Computed values

With HSE06, we obtain for C2 Hf2 S1 Se1 Zr2 (space group P3m1) (P3m1 configuration, 37% heteroatomic pairs) a calculated energy gap of 0.00 eV.

With SCAN0, we obtain for Co4 P4 S1 Se3 (space group R3) (+2% isotropic strain within the (11-20) plane) a calculated min. direct gap of 3.057 eV.

Calculations on In3 Mn1 Ru2 (space group P4/mmm) (at the lattice parameters of MnCo2In3) with PBEsol yield a mean nearest-neighbour (NN) spacing of 2.699 Å and an average distance from the Ru site to its 14 nearest neighbors of 2.886 Å.

With MS-PBEl, we obtain for Cr1 Mg6 (space group Fm-3m) (remark: not the ground state) a calculated energy gap of 0.00 eV.

With HSE06, we obtain for As2 Cs1 O8 Ta1 (space group C2/m) (+1% isotropic strain within the (010) plane) a CBM effective mass of 1.07 m0.

With HSE06, we obtain for In2GaAl2P5 (space group I-4m2) a calculated energy gap of 2.21 eV.

With PBEsol, we obtain for As2 Cd1 La1 Li1 (space group P3m1) (+0.75% isotropic strain within the (0001) plane) a hole effective mass (harmonic mean over directions) of 0.230 m0, a strain energy of 0.889 meV atom⁻¹ and an average in-plane stress (tensile positive) of 0.860 GPa.

Calculations on F6 Hf1 Mn1 (space group Fm-3m) (FM configuration) with LDA+U yield a volume per atom of 16.5 A^3/atom.

With PBEsol, we obtain for Co2 Fe9 Pt1 (space group P4/mmm) (remark: without LO-TO splitting) a maximum zone-center phonon frequency (no LO-TO splitting) of 309 1/cm.

With PET-OMat-S (machine-learned potential), we obtain for Rb2ZrBr6 (space group Fm-3m) a volume per atom of 37.1 A^3/atom.

Calculations on tetragonal SrSnO3 (space group I4/mcm) (-3.6% uniaxial strain along [110]) with r2SCAN+D3(BJ) yield a strong optical absorption onset E_onset at 10 μm⁻¹ of 4.370 eV, a R(589 nm) of 11.12 %, a refractive index at a wavelength of 589 nm of 2.001, an optical constant k at λ = 589 nm of 0.000, a refractive index at a wavelength of 193 nm of 2.297 and an optical constant k at λ = 193 nm of 0.304.

Calculations on Mn2CoMg (space group F-43m) with SOGGA (remark: not the ground state) yield a density of states within about 0.2 eV of the Fermi energy of 0.731 states/eV per atom, an avg. Fermi velocity vF of 1.518 10⁵ m/s, a spin polarization P close to the Fermi level of 22.91 %, a G_Hill of 30.76 GPa, a Young's modulus (Voigt–Reuss–Hill average) of 85.63 GPa and an elastic stiffness constant C11 of 144.6 GPa.